DFT results

Formula, Space group, Theory, Result
BaNi(PO4)2, P-3, r²SCAN+U, electron density of states mass 26 m_e; effective density of conduction states at 300 K 3.3e+21 per cm³; distance to the next conduction band 0.00 eV; hole mass 4.6 m_e; hole density of states mass 17 m_e; effective density of valence states at 300 K 1.7e+21 per cm³
Fe8CoZn3O16, P-4m2, r²SCAN+U, electron density of states mass 2.4 m_e; effective density of conduction states at 300 K 9.3e+19 per cm³; distance to the next conduction band of its spin 0.04 eV; hole mass 2.0 m_e; hole density of states mass 2.2 m_e; effective density of valence states at 300 K 8.3e+19 per cm³
MgCrV(PO4)2(OH)2, P-1, r²SCAN+U, electron density of states mass 8.7 m_e; effective density of conduction states at 300 K 6.5e+20 per cm³; distance to the next conduction band of its spin 1.01 eV; hole mass 8.8 m_e; hole density of states mass 7.1 m_e; effective density of valence states at 300 K 4.8e+20 per cm³
MnGe2Te2F2, P-4m2, r2SCAN, electron density of states mass 0.39 m_e; effective density of conduction states at 300 K 6.2e+18 per cm³; distance to the next conduction band of its spin 0.13 eV; hole mass 0.37 m_e; hole density of states mass 1.1 m_e; effective density of valence states at 300 K 2.7e+19 per cm³